Computed values

[r2SCAN] Sn6Ir5Mn [P321], widely separated impurity pair: minimum Mn–Mn separation = 4.932 Å
[r2SCAN] MnFe4Si7 [I4/mmm], middle impurity pair: minimum Mn–Mn separation = 2.920 Å
[HSE06] Mn2Mg25Se27 [R3m], widely separated impurity pair: minimum Mn–Mn separation = 7.289 Å